First-principles data

crystal & space group & case & functional & remark & principal ⁶⁹Ga hyperfine value (smallest in size) [MHz] & principal ⁶⁹Ga hyperfine value (middle in size) [MHz] & principal ⁶⁹Ga hyperfine value (largest in size) [MHz] \\
\hline
wurtzite GaN & - & Ca substituting for Ga next to Fe substituting for Ga (CaGa–FeGa), charge 0, spin 2, about Cs symmetry, nucleus: Ga with 4 N at 1.94 to 1.97 Å, 3.16 Å from the atom with the most spin, mean of 2 alike & DFT-HSE06 & the isotropic part lacks core polarization & 8.46 & 9.30 & 12.4 \\
beta-Ga2O3 & C2/m & Li on Ga's site next to Zr on Ga's site, charge 0, spin 1/2, on the Ga site with 4 O at a mean 1.84 Å and the Ga site with 6 O at a mean 2.00 Å, about C1 symmetry, nucleus: Ga with 6 O at 1.92 to 2.07 Å, 2.0 Å from the atom with the most spin & DFT-HSE06 & the isotropic part lacks core polarization & -56.8 & -57.6 & -58.5 \\